Calculated properties

lutetium copper silver oxide (Lu3Cu2AgO6) (space group C2/m) by r2SCAN+rVV10 => enthalpy of mixing ΔH_mix from the R-3m end members LuCuO2 and LuAgO2 15.16 meV/atom